Simulation summary

When TiVSi<sub>4</sub> (110) (No. 22) (4.1 Å film) is calculated with PET-OMat-S (machine-learned potential), the surface formation energy is 1.72 J m-2.
We ran PBEsol on ordered Na<sub>0.5</sub>Li<sub>0.5</sub>VO<sub>3</sub> (001) (No. 15) (8.0 Å film) and found that its surface formation energy is 0.36 J m-2.